We ran r2SCAN + T-matrix and Boltzmann transport on arsenic incorporated on the oxygen sublattice in tetragonal rutile tin dioxide (q = +3, As relaxed into a vacancy–As_i-like complex, phonon–electron scattering omitted, n_def = 1 × 10^20 cm^-3, directional avg.) (remark: this method missed its lab check on dopants that give free carriers; the defect's scattering is probably a little low) and found that its k_L (T = 200 K) is 28.3 W/m·K, its k_L (T = 400 K) is 17.4 W/m·K and its k_L (T = 600 K) is 13.0 W/m·K. We ran r2SCAN + T-matrix and Boltzmann transport on As on Hf's site in monoclinic HfO2 in P21/c (charge +1, no free-carrier scattering, 1e20 defects/cm³, averaged over directions) (remark: this method missed its lab check on dopants that give free carriers; the defect's scattering is probably a little low; the host's anharmonic force constants fit less well than usual) and found that its k_L (T = 200 K) is 16.5 W/m·K, its k_L (T = 400 K) is 8.44 W/m·K and its k_L (T = 600 K) is 5.87 W/m·K.